First-principles data

monoclinic InGa2AlO6 [C2/c, No. 15]
functional: r2SCAN with independent particles and HSE06's gap
Abbe number (ν_d): 39.7
polarization-dependent absorption edge shift: 0.62 eV
independent-particle electronic dielectric constant: 3.40
maximum theoretical power conversion efficiency (PCE) of a solar absorber layer 500 nm thick: 0.1 %
abs. coeff. (589 nm): 0.00 per μm

double perovskite strontium yttrium niobate
functional: r2SCAN with independent particles and HSE06's gap
Abbe number (ν_d): 31.8
polarization-dependent absorption edge shift: 0.03 eV
independent-particle electronic dielectric constant: 4.02
maximum theoretical power conversion efficiency (PCE) of a solar absorber layer 500 nm thick: 0.0 %
abs. coeff. (589 nm): 0.00 per μm